Cl substituting for Si at the coincidence interface of B20 CoSi(001) with two sheets of graphene, area per solute 0.77 nm², commensurate at 4:15 surface cells, twist angle of 15°, in-plane strains of 0.8% and -3% in the graphene; RPBE+D4 (remark: not checked against measurements; an idealized interface, with no sites tried inside the graphene; the interface was relaxed in a higher electronic state; the solute relaxes over 1 Å off that site); segregation energy at the most stable site, relative to a substitutional site in bulk CoSi (negative = favorable segregation): -4.35 eV